## L12 NbRu3 [Pm-3m], (211) surface
DFT-r2SCAN results
surface energy: 2.8 J/m²

## CsW2ReTe3 [P21/m], (101) surface
r2SCAN+rVV10 results
work function: 3.0 eV